Within HSE, the C_{O}-Nb_{Zr} complex in m-zirconia (charge -2, spin 1/2, on the O site with 4 Zr at a mean 2.21 Å, about C1 symmetry, nucleus: Zr with 6 O at 2.08 to 2.30 Å and 1 C at 2.15 Å, 3.3 Å from the atom with the most spin) (remark: hardly checked against measurements for such a metal; the isotropic part lacks core polarization) is found to have a Zr-91 spin-dipolar hyperfine constant A_dip (A∥ = A_iso + 2A_dip) of 0.42 MHz.